[DFT (PBE)] marcasite-type RuSb₂, (010) slab, thickness t = 16.7 Å: electron work function = 4.62 eV
[r2SCAN meta-GGA] NiIn2 (I4/mcm), (101) surface, 10.3 Å film: electron work function = 4.32 eV